First-principles data

compound; space group; system; functional; remark; result
amorphous Zr2Al2O7; -; one N2 molecule, at one cell's bottleneck, in a ring of 3 Al, 2 Zr and 5 O atoms, centred 1.45 Å from the nearest atom of the undisturbed glass, closest contact N to O 2.20 Å, at the transition state; r²SCAN+rVV10; "a learned potential made the glass; bonds of the glass change; for the intact gas, which may also react with the glass; a lower path may be missing"; "Bader charge of the molecule -0.27 e; bond length in the molecule 1.128 Å; largest displacement of an atom of the glass 1.54 Å; strain energy of the glass 3.13 eV"
amorphous In-Ga-Zn oxide (In:Ga:Zn = 2:1:1); -; "O atom (bonded to 3 In and 1 Zn; 2.07 Å from the defect) at interstitial H (charge -1; as a hydroxyl; nearest metals Ga at 2.2 Å, Zn at 2.3 Å, In at 2.4 Å, In at 3.0 Å and In at 3.0 Å)"; HSE06 on r²SCAN geometries; "such values missed their lab check; a learned potential made the glass; it may ionize in a larger cell; metals trap two of the electrons, and in HSE06 such forms are almost never as stable as charge +1"; quadrupole coupling C_Q of ¹⁷O 1.57 MHz
hexagonal lanthana; -; Cu at the La position (CuLa), charge +2, spin 1, about C1 symmetry, nucleus: O with 5 La at 2.67 to 2.78 Å and 2 O at 2.95 to 2.98 Å, with the most spin, mean of 2 alike; DD-PBE0 on HSE06 geometries; a lower, rearranged state exists; "isotropic ¹⁷O hyperfine coupling a -19.2 MHz; axial ¹⁷O hyperfine coupling b (A∥ = a + 2b) -63.3 MHz; quadrupole coupling eQVzz/h of ¹⁷O -15.9 MHz; net spin on the atom (in its Voronoi cell) 0.887 electrons"
non-crystalline Al2O3 confined between the (001) faces of two TaN electrodes; -; "O atom (bonded to 3 Al at 1.80 to 1.90 Å; 3.8 Å into the amorphous Al2O3 from the electrode's outer plane) in a stack"; LAK ΔSCF on r²SCAN geometries; "atoms' shifts narrowly missed their lab check; one small model of the interface; the stack has a lower, rebuilt form; the shift's zero is unsure by a few tenths of an eV"; core-level O 1s binding-energy shift (relative to the mean line 3 to 5.5 Å from the metal in the amorphous Al2O3) -0.63 eV
dissociation of adsorbed SiH3N(CH3)2 into adsorbed SiH2N(CH3)2 and H on the Si-terminated C54-TiSi2(111) surface precovered with 4.4 CH3CH(CH3)O/nm²; -; 1.36 nm² surface supercell; optB88-vdW//rev-vdW-DF2; "the same calculation in rev-vdW-DF2 missed its lab check on clean surfaces' barriers; the layer has a lower arrangement that the search missed; the surface itself rearranges; counts from the reactant's rearranged layer; the top may be too high, as its layer is in a higher form than the reactant's; the search may have missed a lower arrangement of the layer; it binds differently on the clean surface"; energy of the transition state less that on the clean surface, both relative to the gas 2.20 eV
amorphous indium gallium zinc oxide with an atomic ratio of In:Ga:Zn = 3:2:1; -; "In atom (bonded to 5 O; 3.73 Å from the defect) at an O vacancy (charge +2; the missing O was bonded to 2 In, 1 Ga and 1 Zn; nearest metals In at 2.4 Å, In at 2.5 Å, Ga at 2.6 Å, Zn at 2.9 Å and Zn at 3.0 Å)"; LAK on r²SCAN geometries; "such values missed their lab check, which had only other elements; a learned potential made the glass"; quadrupole coupling C_Q of ¹¹⁵In 206 MHz
H-dosed single-layer MoS2, 1.4 H per nm²; -; recoil ejection of SH from the surface, SH recoiling as a unit along the outward normal, bound to the surface by 3 S–Mo bonds, its S initially 1.06 Å below the uppermost atom, 1.40 nm² supercell at 0 K; PBEsol on r²SCAN geometries; not checked against measurements; frozen-atom removal energy (to take neutral SH far away with every atom frozen) 3.66 eV
β-silicon nitride; P63/m; H-Si pair (H(i)–Si(N)), N site with Si coordination number 3 and average bond distance 1.74 Å, supercell moment 0 μB for charge +2, 1 μB for charge +1, metastable atomic arrangement for charge +2; hybrid DFT (HSE06); "one charge is never the lowest (negative U); the pair isn't bound at some charges; from an extrapolated curve; such barriers missed their lab check, and real ones can be far lower"; classical capture barrier from the configuration-coordinate curves (electron capture at charge +2) 2.36 eV
bare Ge(100), with buckled dimers (p(2×2)); -; "C atom (bonded to 3 H and C; one of 2 alike) of intact adsorbed acetylacetone (enol), coverage 0.78 per nm²"; r²SCAN ΔSCF on r²SCAN+rVV10 geometries; not checked against measurements; "core-level C 1s binding-energy shift (relative to C bonded to 3 H and C in gaseous Hacac, a mean over 2 such atoms) -1.55 eV; initial-state part of the C 1s shift (relative to C bonded to 3 H and C in gaseous Hacac, a mean over 2 such atoms) 0.02 eV; final-state (screening) part of the C 1s shift (relative to C bonded to 3 H and C in gaseous Hacac, a mean over 2 such atoms) -1.57 eV"
the gas-phase dissociation SbMe2(NiPr2) → SbMe2 + NiPr2; -; -; r²SCAN-D4//ωB97X-D3(BJ); not checked against measurements; bond dissociation energy at 0 K 1.91 eV
AlCl2* dissociation to AlCl* and Cl* on the Al/Co-terminated CoAl(110) surface at a preadsorbed P coverage of 5.5 nm⁻²; -; 0.91 nm² surface supercell; r²SCAN+rVV10//rev-vdW-DF2; "the same calculation in rev-vdW-DF2 missed its lab check on clean surfaces' barriers; the saddle has no imaginary mode on a rigid slab; the surface itself rearranges; the energy of spin polarization is rev-vdW-DF2's; the slab's lower magnetic state isn't used"; energy of the transition state less that on the clean surface, both relative to the gas 0.87 eV
m-ZrO2(-111) fluorinated to 18.0 F per nm²; -; "reaction ZrCl3* + F* → Zr vacancy + ZrFCl3(g) at a top Zr atom (originally bonded to 6 F; already out on the surface, 6.4 Å from its lattice site), with surface reconstruction, 1.33 nm² surface cell"; HSE06-D3(BJ)//r²SCAN+rVV10; "not checked against measurements; the surface has many rebuilt forms, and lower ones may exist; the surface is metastable, as it has a lower form"; desorption energy of the etch product 2.43 eV
amorphous In-Zn mixed oxide with a molar In-to-Zn ratio of 1:5; -; "Zn atom (bonded to 4 O; 2.82 Å from the defect) at an O vacancy holding one H (charge +1; as H on metal; the missing O was bonded to 1 In and 3 Zn; nearest metals Zn at 2.1 Å, Zn at 2.2 Å, Zn at 2.4 Å, In at 2.4 Å and Zn at 3.1 Å)"; DFT (r2SCAN); "such values missed their lab check; a learned potential made the glass; the sign means little, as η is near 1"; "quadrupole coupling C_Q of ⁶⁷Zn 17.1 MHz; field-gradient asymmetry η 0.97"
Si(110) with all top-layer Si atoms singly H-terminated; -; "reaction Si-H* + Si2Cl6 → Si-Si(SiCl3)Cl2* + HCl (ligand exchange on a hydrogen-ended surface; SiCl3 = trichlorosilyl), 1.25 nm² surface cell"; r²SCAN+rVV10; -; "zero-point correction to the activation barrier (from the adsorbed state) -0.09 eV; zero-point correction to the transition-state energy (relative to the separated reactants) -0.08 eV; zero-point correction to the adsorption energy before reaction 0.01 eV; zero-point correction to the reaction energy (from the separated reactants to the separated products) -0.05 eV"
amorphous In-Ga mixed oxide with a molar In-to-Ga ratio of 1:1; -; "O atom (bonded to 3 Ga; 3.44 Å from the defect) at interstitial H (charge -1; as H on metal; nearest metals In at 1.8 Å, In at 2.2 Å, In at 2.5 Å, Ga at 3.0 Å and Ga at 3.2 Å)"; DFT (r2SCAN); "such values missed their lab check; a learned potential made the glass; usually not the lowest form at this charge"; "quadrupole coupling C_Q of ¹⁷O 5.35 MHz; field-gradient asymmetry η 0.63"
atomic O adsorbed on Mo(321) precovered with 1.2 C6H6 per nm²; -; 1.67 nm² cell; optB88-vdW//rev-vdW-DF2; the same calculation in rev-vdW-DF2 missed its lab check on clean surfaces; formation energy (against H2O(g) and H2(g)) -2.07 eV
amorphous indium gallium zinc oxide with an atomic ratio of In:Ga:Zn = 3:1:1; -; "In atom (bonded to 5 O; to 6 O without the defect; 2.68 Å from the defect) at an O vacancy (charge +2; the missing O was bonded to 2 In and 2 Zn; nearest metals Zn at 2.2 Å, In at 2.5 Å, Zn at 2.6 Å, In at 2.7 Å and Zn at 3.6 Å)"; DFT (r2SCAN); "such values missed their lab check, which had only other elements; a learned potential made the glass"; "quadrupole coupling C_Q of ¹¹⁵In 174 MHz; field-gradient asymmetry η 0.43"
gas-phase ligand exchange Ir(acac)3 + BH3 → IrH(acac)2 + BH2OC(CH3)(CHC(CH3)(O)); -; acac: acetylacetonate; transition-state theory with Eckart tunneling on PBE0-D3(BJ)//ωB97X-D3(BJ); not checked against measurements; "log10 of the rate constant in cm³ molecule⁻¹ s⁻¹ (100 °C, high-pressure limit) -16.2; log10 of the rate constant in cm³ molecule⁻¹ s⁻¹ (200 °C, high-pressure limit) -15.6; log10 of the rate constant in cm³ molecule⁻¹ s⁻¹ (300 °C, high-pressure limit) -15.2; log10 of the rate constant in cm³ molecule⁻¹ s⁻¹ (400 °C, high-pressure limit) -14.8"
amorphous indium gallium zinc oxide with an atomic ratio of In:Ga:Zn = 5:1:6; -; "In atom (bonded to 7 O; 3.86 Å from the defect) at interstitial H (charge +1; as a hydroxyl; nearest metals Zn at 2.2 Å, In at 2.5 Å, Zn at 2.5 Å, In at 2.5 Å and In at 2.6 Å)"; DFT (r2SCAN); "not checked against measurements; a learned potential made the glass; without the cell's charged background, about 0.2 eV higher per unit of positive charge; with the core hole its sign may differ"; "initial-state In 1s binding-energy shift (relative to its element's mean in the defect-free film) 0.45 eV; initial-state In 1s binding-energy shift (relative to the same atom without the defect) 0.01 eV"
reaction Hf(cyclo[CCHCHCHCH])(Cp)* → Hf(cyclo[CCHCHCHCH])* + (Cp)* on Hf/N-terminated HfN(100); -; -; harmonic transition-state theory on RPBE//rev-vdW-DF2; "a lower minimum than the products' lies just after the saddle; DFT didn't follow the whole path"; log10 of the backward rate constant in s⁻¹ (300 °C, per site at unit coverages) 8.3
the reaction Pt(MeCp)(CH3)3* + H* → Pt(CH3)3* + MeCpH* on Pt(111); -; MeCpH: 1-methylcyclopentadiene; harmonic transition-state theory on RPBE//rev-vdW-DF2; only an estimate, as no saddle converged; "log10 of the forward rate constant in s⁻¹ (200 °C, per site at unit coverages) 2.6; log10 of the forward rate constant in s⁻¹ (300 °C, per site at unit coverages) 4.5; log10 of the forward rate constant in s⁻¹ (400 °C, per site at unit coverages) 5.8; log10 of the backward rate constant in s⁻¹ (300 °C, per site at unit coverages) -8.0"
clean Au(111); -; ordered monolayer of the carboxylic acid C7HF5O2 (R-COOH → RCOO* + ½ H2, R = pentafluorophenyl), molecular coverage 3.43 nm⁻², 2 per periodic cell; rev-vdW-DF2; "this kind of calculation missed its lab check; such tilts were far too large; without the herringbone reconstruction"; mean tilt of the tails from the surface normal 5.5 degrees
otherwise clean 1 ML Ge/Si(001)-(2×1); -; "reaction SiHCl* → SiH* + Cl* (decomposition of an adsorbed fragment; the group's Cl moves to a surface Ge atom that is three or more bonds from its site) bridging neighbouring atoms of two dimers in one row (Ge and Ge), surface cell area 2.36 nm²"; r²SCAN+rVV10; "this method missed its lab check on barriers; the reference surface relaxed to a lower form"; activation barrier 1.02 eV
amorphous In-Ga mixed oxide with a molar In-to-Ga ratio of 2:1; -; In atom (bonded to 6 O at 2.03 to 2.34 Å), defect-free quenched configuration #4; DFT (r2SCAN); "such values missed their lab check, which had only other elements; a learned potential made the glass; the sign means little, as η is near 1"; "quadrupole coupling C_Q of ¹¹⁵In 207 MHz; field-gradient asymmetry η 0.94"